Formula  System  Theory  Remark  Bader net atomic charge of the reacting O at the saddle point [e]  Bader net atomic charge of the reacting S at the saddle point [e]  Bader net atomic charge of the reacting H at the saddle point [e]
aminated m-HfO2(001) (3.8 μ-NH2 and 3.8 μ-OH per nm²)  reaction C4H9S* → C4H8 + S* + H* at a full inhibitor layer of butanethiol (bound by BuSH + NH2* → C4H9S* + NH3; 3.8 per nm²), A = 1.06 nm² per cell  r2SCAN+rVV10  other bonds change too; the slab has a lower form  -1.29  -1.02  0.44